Compound & Space group & System & Functional & Remark & Surface formation energy [J/m²] \\
\hline
(112̄0) VW₃CN₃ surface & P3m1, no. 156 & 4.3 Å film & r²SCAN & - & 2.92 \\
(1 0 0) LaIrAl₃ surface & I4mm, no. 107 & 8.6 Å film & LDA (VWN) & doubtful: it includes the strain energy of another functional's geometry & 1.47 \\
(0 0 1) Mg₄Co surface & C2/c, no. 15 & 7.8 Å film & HSE & doubtful: it includes the strain energy of another functional's geometry & 0.84 \\
(1 0 0) BaWFeP₂ surface & I4̄m2, no. 119 & 5.8 Å film & LDA & doubtful: it includes the strain energy of another functional's geometry & 1.68 \\
Lu2MoO6 & I-42m & (101) surface, 11.6 Å film & HSE & - & 0.83 \\
Y7Pd2S2 & Imm2 & (010) surface, 14.9 Å film & HISS & doubtful: it includes the strain energy of another functional's geometry & 1.43 \\
(1 0 0) RaMnSbF surface & P4/nmm, no. 129 & 9.0 Å film & HSE & not the ground state; doubtful: it includes the strain energy of another functional's geometry & 0.97 \\
(112̄0) Mg₄Ag₃Sn surface & R3̄m, no. 166 & 11.8 Å film & MACE-MPA-0 (machine-learned potential) & - & 0.65 \\
(1 0 0) Co₃Pt surface & I4/mmm, no. 139 & 3.6 Å film & HSEsol & doubtful: it includes the strain energy of another functional's geometry & 2.09 \\
(112̄0) MnCo₃ surface & P6̄m2, no. 187 & 7.3 Å film & PET-OMat-S (machine-learned potential) & - & 2.63 \\
(0 0 1) HfGa2-type TiAl₂ surface & - & 6.0 Å film & r2SCAN+rVV10 & doubtful: it includes the strain energy of another functional's geometry & 1.89 \\
CaGa3Al & I4mm & (100) surface, 10.8 Å film & r²SCAN & - & 0.75 \\